Simulation summary

Compound & Space group & System & Functional & Result \\
\hline
CdGeI$_{4}$ & Pm & 2D sheet, 2 layers & DFT-LDA & EA 4.33 eV \\
LiAg & P3m1 & V$_{Li}$ (q = 0) (site 1 of 2), 36-atom cell & DFT (PBE) & average nearest-neighbor outward relaxation at the defect site -0.025 Å; largest displacement magnitude among host-lattice atoms 0.062 Å \\